Simulation summary

Compound & Symmetry & Functional & Colour CIELAB (L*) & Colour CIELAB (a*) & Colour CIELAB (b*) & Colour CIELAB (C*) \\
\hline
tetragonal CuTiHf2 & P4/mmm, tetragonal & DFT (r2SCAN) & 83 & 1 & 10 & 10 \\
orthorhombic Ir2Rh2FeY2B4 & Fmmm, orthorhombic & DFT (r2SCAN) & 78 & -3 & 3 & 4 \\